Calculated properties

## monoclinic YLaRbKTe4 (space group No. 10), -0.8% (001) biaxial strain
hybrid DFT (HSE06) results
theoretical band gap: 2.1 eV